DFT results

V4GaSn in P4/mmm; DFT-PBEsol; lowest optical phonon at the zone centre (negative if imaginary): 119.0 cm⁻¹
TaW2N3 in R32; DFT-PBEsol; density: 15.91 g/cm³; mean distance to the nearest neighbour: 2.192 Å; lattice constant a: 4.982 Å; lattice constant c: 8.601 Å; mean distance from the W site to its 6 nearest neighbours: 2.193 Å